## GaCdSbSe (space group R3m)
r2SCAN results
average electron effective mass: 0.05 m0

## YSc2InN4 (space group Pmm2)
optPBE-vdW results
average electron effective mass: 0.28 m0

## Ba4SiGeO8 (space group Pmn21)
r²SCAN+rVV10 results
average electron effective mass: 0.48 m0

## Cd<sub>3</sub>SbBrCl<sub>2</sub> (space group Pm)
PBEsol results
average electron effective mass: 0.17 m0

## YHS<sub>2</sub> (space group Pmn2<sub>1</sub>)
rVV10 results
average electron effective mass: 1.35 m0

## Be<sub>4</sub>Se<sub>3</sub>O (space group P-43m)
mBEEF results
average electron effective mass: 0.41 m0

## Pt<sub>2</sub>HfS<sub>3</sub>Se<sub>3</sub> (space group Cm)
rVV10 results
average electron effective mass: 0.41 m0

## SnCdPbSe<sub>3</sub> (space group P3m1)
MVS results
average electron effective mass: 0.25 m0

## Zn3HgS3Se (space group Pm)
vdW-DF3-opt2 results
average electron effective mass: 0.09 m0

## HfRuTe (space group F-43m)
r2SCAN results
average electron effective mass: 0.17 m0

## ordered PtGeTe<sub>0.5</sub>S<sub>0.5</sub> (space group P2<sub>1</sub>)
PBEsol results
remark: doubtful: the gap is so narrow that the bands may be inverted
average electron effective mass: 0.33 m0

## In<sub>2</sub>SSe<sub>2</sub> (space group Cc)
r2SCAN results
average electron effective mass: 0.18 m0